SCAN predicts that SbAs (space group R3m) (remark: doubtful: the cell and its end members may not have kept one structure) has an enthalpy of mixing ΔH_mix with respect to pure R3̄m antimony and R3̄m arsenic of 6.532 meV per atom. SevenNet-l3i5 (machine-learned potential) gives SbAs₃ (space group No. 166) an enthalpy of mixing ΔH_mix with respect to pure R3̄m antimony and R3̄m arsenic of -2.851 meV per atom. PW91 predicts that Sb3As (space group R3m) (remark: doubtful: the cell and its end members may not have kept one structure) has an enthalpy of mixing ΔH_mix with respect to pure R3̄m antimony and R3̄m arsenic of 7.966 meV per atom.